With hybrid DFT (HSE06), we obtain for the oxygen vacancy with an added nitrogen atom near the interface of orthorhombic HfO2(100) deposited on amorphous SiO2 (depth into orthorhombic HfO2 from interface 1: 0.3 Å) (remark: one site in one model; the defect moves or rebonds away from this site) a net spin moment (charge state +4) of 1 μB, a length of the N atom's shortest bond, to O (charge state +4) of 1.274 Å, an intrinsic atomic orbital (IAO) charge of the N atom (charge state +4) of 0.11 e and a largest Hirshfeld spin of one atom, on N (charge state +4) of 0.47 μB. Calculations on initially bare α-Al2O3(1-102), after replacing 0.8 O per nm² by 2 Cl each (1.22 nm² cell) with r2SCAN+rVV10 (remark: from a provisional projection) yield a mean Cl-Al ICOHP (added Cl bonded to 1 Al) of -7.05 eV and a mean Cl-Al bond order ICOBI (added Cl bonded to 1 Al) of 0.79.